AgCu2AsTe4 (I-42m), neutral Cu vacancy, Cu-rich by r²SCAN => ΔEf 0.32 eV
monoclinic FeO (iron monoxide) (C2/c), (10-1) slab, on: cation, u: Fe 4 by r²SCAN+U with 4 eV on Fe => Ead of CO on a metal(loid) cation -0.32 eV, Ead of H2O on a metal(loid) cation -0.49 eV, relative energy of adsorption ΔEad(CO) − ΔEad(H2O) at a surface metal or metalloid ion 0.17 eV
tetragonal BePt2V (P4/mmm) by r²SCAN => bulk modulus B0 223 GPa
tetragonal In3Pd12Ta (I4/mmm) by r²SCAN => volumetric mass density 11.84 g cm⁻³, signed distance to the hull of all other phases (positive above) 40 meV atom⁻¹, cohesive energy (E_coh) 4.51 eV atom⁻¹, density of states at the Fermi level 0.32 per eV per atom
tetragonal CdHgMg2Se4 (I-42m), (110) slab by r²SCAN+rVV10 => γ_surf 0.51 J m⁻²
orthorhombic Sc5Si4 (Pnma) by GGA-PBEsol => volume 18.4 A^3/atom
tetragonal In4GeS3 (I4/mmm), (100) slab by r²SCAN => γ_surf 0.34 J m⁻²
monoclinic PrAsO3 (P2_1/m) by r²SCAN+rVV10 => heat of formation -2.65 eV atom⁻¹
orthorhombic Zn4Sr3Ge4 (Immm), (015) slab by r²SCAN+rVV10 => work function 3.26 eV
rhombohedral CrTiC2 (R-3m) by r²SCAN => heat of formation -0.42 eV atom⁻¹
orthorhombic Ca2GeO4 (dicalcium germanate) (Pnma), (100) slab, atoms: as cut by r²SCAN+rVV10 => ionization potential (semilocal DFT) 3.97 eV, semi-local DFT electron affinity (EA) -0.30 eV
FeSi-type cobalt monogermanide, no spin by r²SCAN => volumetric mass density 9.10 g cm⁻³, cohesive energy (E_coh) 4.32 eV atom⁻¹, density of states at the Fermi level 0.23 per eV per atom; vs expt.: CoGe (Ni3Sn4 type, C2/m): density 8.24 g/cm³ (pycnometric)
orthorhombic ScVO4 (scandium orthovanadate) (Cmcm) by r²SCAN+U => magnetic moment per atom 0.00 Bohr magnetons per atom
orthorhombic Al3Ni2La5 (Cmcm) by r²SCAN => shear modulus 21 GPa, elastic modulus 55 GPa
orthorhombic Sb2TeS5 (Cmcm) by r²SCAN+D4 => heat of formation -0.08 eV atom⁻¹
Zn2(BO3)(OH) (P21), (001) surface by r²SCAN+rVV10 (remark: about 1.3 eV less on a face of like energy) => semi-local DFT electron affinity (EA) 3.56 eV, ionization potential (semilocal DFT) 7.12 eV
Al2SiO4(OH)2 (Pna21) by r²SCAN => volumetric mass density 3.37 g cm⁻³, signed distance to the hull of all other phases (positive above) 25 meV atom⁻¹, cohesive energy (E_coh) 5.67 eV atom⁻¹; vs expt.: Al2SiO4(OH)2 (topaz-OH): density 3.37 g/cm³
tetragonal Al2Au2Ce (P4/nmm), (110) slab by r²SCAN => γ_surf 1.38 J m⁻²
alacranite (As8S9), substitutional Ge impurity at the As site by the study of a defect (r²SCAN+rVV10, against HSE06's band edges) => ΔEf of the defect at midgap under optimal growth conditions for its formation 0.88 eV
Ni3Pt4 (I4/mmm), (103) surface by r²SCAN => γ_surf 2.08 J m⁻²
GeSiO4 (P3121), interstitial Be by r²SCAN, against HSE06's band edges => donor transition level below the conduction band minimum 2.87 eV, deepest defect level measured from the nearest band edge 2.87 eV
cubic Lu2Sn2O7 (lutetium stannate) (Fd-3m) by G0W0 from r²SCAN => calculated QP gap at the G0W0 level 5.03 eV
tetragonal Mg4TeSe2S (P-4m2), substitutional Ag impurity at the Mg site by r²SCAN+rVV10, against HSE06's band edges => acceptor ionisation energy (EA − EV) 1.31 eV, deepest defect level measured from the nearest band edge 1.31 eV, defect luminescence band maximum 1.29 eV, classical capture barrier 1.61 eV
cubic BeMg3Te4 (P-43m) by r²SCAN => volumetric mass density 4.00 g cm⁻³, signed distance to the hull of all other phases (positive above) 42 meV atom⁻¹, cohesive energy (E_coh) 3.12 eV atom⁻¹